Calculated properties

| Compound | Case | Method | Remark | Result |
|---|---|---|---|---|
| monoclinic hafnium oxide | boron interstitial defect (B<sub>i</sub>), total magnetization (μB): 1 for q = 0, 0 for q = -1 | HSE06 | one charge is never the lowest (negative U); one vibration describes it poorly; the host also self-traps holes; such values missed their lab check | emission FWHM at 0 K for hole capture in charge state -1 0.41 eV |
| substitutional Mo impurity at a lattice site 0.3 Å beneath the (10-11) surface of Ru | - | RPBE on rescaled rev-vdW-DF2 geometries | the same calculation in rev-vdW-DF2 missed its lab check on pure metals | Mo-for-Ru substitution energy vs. solid molybdenum and ruthenium -0.06 eV; solute segregation energy (zero at the corresponding site 4.4 Å deep, negative where this site is more stable) 0.20 eV |